First-principles data

formula  space group  measured  method  result
double perovskite YNMO  -  -  r2SCAN+U  crystal density 5.93 g/cm^3
FeGeO3(OH)  Pm  -  r2SCAN+U  crystal density 5.21 g/cm^3; energy relative to competing phases 56 meV atom⁻¹
Pd3Sb  Pmmn  -  DFT (r2SCAN)  crystal density 11.29 g/cm^3; energy relative to competing phases 41 meV atom⁻¹; cohesive energy 4.10 eV atom⁻¹; DOS at the Fermi level 0.53 per eV per atom
Tl2Pb2Te3  I-4  -  DFT-LDA  crystal density 9.17 g/cm^3
cubic rubidium hexabromostannate  -  -  r2SCAN+rVV10  crystal density 4.31 g/cm^3; energy relative to competing phases -103 meV atom⁻¹; cohesive energy 2.96 eV atom⁻¹
Cs2BaCl4  Pnma  Cs2BaCl4 (I-43d): density 3.75 g/cm³ (Eu-doped)  r2SCAN+rVV10  crystal density 3.41 g/cm^3; energy relative to competing phases 90 meV atom⁻¹; cohesive energy 3.84 eV atom⁻¹
KScBr4  C2/c  -  DFT (r2SCAN)  crystal density 3.22 g/cm^3; energy relative to competing phases 37 meV atom⁻¹; cohesive energy 3.65 eV atom⁻¹
Tl2MoCl6  I4/mmm  -  r2SCAN+rVV10  crystal density 5.12 g/cm^3; energy relative to competing phases -67 meV atom⁻¹; cohesive energy 3.34 eV atom⁻¹
KNbV2O8  P-3m1  -  r2SCAN+rVV10  crystal density 3.17 g/cm^3; energy relative to competing phases 9 meV atom⁻¹; cohesive energy 6.03 eV atom⁻¹
V3F8  P2/m  -  r2SCAN+rVV10  crystal density 3.75 g/cm^3; cohesive energy 5.20 eV atom⁻¹; DOS at the Fermi level 0.50 per eV per atom
LaCoGe  P4/nmm  -  DFT (r2SCAN)  crystal density 7.08 g/cm^3; energy relative to competing phases 37 meV atom⁻¹; cohesive energy 4.78 eV atom⁻¹; DOS at the Fermi level 0.44 per eV per atom
Tl2PbHfSe4  C2/c  -  r2SCAN+rVV10  crystal density 8.24 g/cm^3; energy relative to competing phases -11 meV atom⁻¹; cohesive energy 4.11 eV atom⁻¹
TaCoB  Pnma  -  DFT (r2SCAN)  crystal density 12.90 g/cm^3; energy relative to competing phases 41 meV atom⁻¹; cohesive energy 6.86 eV atom⁻¹; DOS at the Fermi level 0.64 per eV per atom
LiMgNiH6  F-43m  -  DFT (r2SCAN)  crystal density 2.54 g/cm^3; energy relative to competing phases 40 meV atom⁻¹; cohesive energy 2.64 eV atom⁻¹; DOS at the Fermi level 0.19 per eV per atom
RbCrF4  P4/mmm  -  r2SCAN+U  crystal density 3.77 g/cm^3; energy relative to competing phases 9 meV atom⁻¹
Ti6InAlN2  Fm-3m  -  DFT (r2SCAN)  crystal density 5.32 g/cm^3; cohesive energy 5.36 eV atom⁻¹; DOS at the Fermi level 0.87 per eV per atom
Li3Mn4O8  P2  -  r2SCAN+U  crystal density 4.34 g/cm^3; energy relative to competing phases 86 meV atom⁻¹; DOS at the Fermi level 0.13 per eV per atom
Mo2As3P  Cm  -  DFT (r2SCAN)  crystal density 7.59 g/cm^3; energy relative to competing phases 40 meV atom⁻¹; cohesive energy 4.21 eV atom⁻¹; DOS at the Fermi level 0.26 per eV per atom
lutetium oxysulfide (Lu2O2S)  P6_3/mmc  Lu2O2S (hexagonal, P-3m1): density 9.02 g/cm³  DFT (r2SCAN)  crystal density 8.93 g/cm^3; energy relative to competing phases -92 meV atom⁻¹; cohesive energy 6.91 eV atom⁻¹
MnThI6  C2/m  -  r2SCAN+U  crystal density 4.39 g/cm^3; energy relative to competing phases 46 meV atom⁻¹
Au4TeI2  C2/m  -  r2SCAN+D4  crystal density 8.84 g/cm^3; energy relative to competing phases 34 meV atom⁻¹
MnTcO4  I4_1md  -  DFT (r2SCAN)  crystal density 5.93 g/cm^3; energy relative to competing phases 10 meV atom⁻¹; cohesive energy 5.30 eV atom⁻¹; DOS at the Fermi level 0.27 per eV per atom
Li4MgP2  R-3m  -  DFT (r2SCAN)  crystal density 1.81 g/cm^3; energy relative to competing phases 76 meV atom⁻¹; cohesive energy 2.88 eV atom⁻¹
K2OsNCl5  I4mm  -  DFT (PBE)  crystal density 3.12 g/cm^3; energy relative to competing phases 99 meV atom⁻¹; cohesive energy 3.53 eV atom⁻¹